First-principles data

* α-cristobalite SiO2(101) slab bearing 4.9 single silanols (≡Si-OH) per square nanometer of surface, band of the Si-O stretch of O bonded to Hf and Si (mixed with the Hf-O stretch of O bonded to Hf and Si; motion of the slab's own bonds; one mode per cell) at the reacting site after the step O-HfCl3* + HCOOH → O-HfCl2(O2CH)* + HCl (earlier: HfCl4 binds at O-H and loses Cl as HCl), lateral cell size 1.6 nm²: rev-vdW-DF2 (remark: the product may have lower forms) average interatomic distance in the bonds that stretch 1.629 Å